crystal  case  theory  remark  IR intensity gain per cell, expressed as a single line of equal peak height [km/mol]
OH-terminated α-cristobalite SiO2(101) with 4.9 single Si-OH groups per nm²  gain peak (mostly the C-H stretch of CH2 bonded to C and N) in the infrared difference spectrum (after less before, reacting groups only, field normal to the surface, 20 cm-1 line width) of the step O-H* + Hf(NEt2)4 → O-Hf(NEt2)3* + HNEt2, A_cell = 1.6 nm²  r2SCAN+rVV10  not checked against measurements; the product may have lower forms  74